First-principles data

1. clean GaN(10-10), surface Ga atom (bonded to 3 N, and to N of the adsorbate; level with the adsorbate-free surface's top heavy atom; Ga-N 1.92 to 1.95 Å, Ga-adsorbate N 2.02 Å; one of 2 alike) beside the adsorbed product of the step Hf(NMe2)4 → Hf(NMe2)3* + NMe2*, coverage 1.01 per nm²: r2SCAN ΔSCF on r2SCAN+rVV10 geometries (remark: its lab check passed, but had no case like this; its calibration, in a metal, may not carry over; the product may have lower forms) core-level Ga 2p3/2 binding energy (from the vacuum level of the adsorbate-free surface, calibrated to one measured line) 1122.08 eV
2. bare amorphous InGaZnO₄ substrate, surface Ga atom (bonded to 4 O, and to F of the adsorbate; 2.2 Å below the adsorbate-free surface's top heavy atom) beside intact adsorbed SiF4, coverage 0.86 per nm²: PBEsol ΔSCF on r2SCAN+rVV10 geometries (remark: its lab check passed, but had no case like this; one small patch, and a learned potential made the glass; its calibration, in a metal, may not carry over) core-level Ga 2p3/2 binding energy (from the vacuum level of the adsorbate-free surface, calibrated to one measured line) 1123.54 eV
3. fluorinated β-Ga2O3(010), with 2.9 terminal F and 8.7 bridging F per nm², surface Ga atom (bonded to 2 O and 3 F; 1.2 Å below the surface's top heavy atom; one of 4 alike): PBEsol ΔSCF on r2SCAN+rVV10 geometries (remark: its lab check passed, but had no case like this; the surface is metastable, as it has a lower form; its calibration, in a metal, may not carry over) core-level Ga 2p3/2 binding energy (from the vacuum level, calibrated to one measured line) 1125.27 eV